{"compound": "La6PbSn", "space_group": "P4/mmm", "system": "Ca incorporated on the La sublattice (Ca(La)) (next to 8 La, 2 Pb and 2 Sn), 8.33% Ca", "method": "PBE", "average DOS within approximately ±0.4 eV of the Fermi level [states/eV per atom]": 1.223}
{"compound": "boron arsenide", "system": "Si incorporated on the B sublattice (Si(B)) in a sheet, 1 in 16", "method": "PBE", "cell parameter a [angstrom]": 3.401, "height difference Δz between the highest and lowest atoms [angstrom]": 1.178, "⟨d⟩ from the doped site to its 3 NNs [angstrom]": 2.348, "relative variation of the area per atom [%]": 0.615}
{"compound": "PdPtTe2", "space_group": "P2_1/m", "method": "PET-OMat-S (machine-learned potential)", "formation enthalpy [eV/atom]": -0.3}
{"compound": "LaScTa2O8", "space_group": "P1", "method": "PBEsol", "cell parameter a [angstrom]": 3.892, "length of lattice vector b [angstrom]": 5.487, "cell parameter along the c axis [angstrom]": 7.731}